Computed values

[one-shot HSE06 on r²SCAN+rVV10 orbitals and geometries] bulk rock salt (Fm-3m) GaN (remark: not checked against measurements): formation energy E_f with respect to bulk wurtzite (P63mc) = 971.7 meV per cation